Calculations on ordered Sn₀.₂₅Si₀.₂₅Ge₀.₅ (space group I2₁2₁2₁, No. 24) with PBE+D3 (remark: doubtful: it includes the strain energy of another functional's geometry) yield an enthalpy of mixing ΔH_mix from the P4̄m2 end members SiGe₃ and Sn₃Si of 27.68 meV atom⁻¹.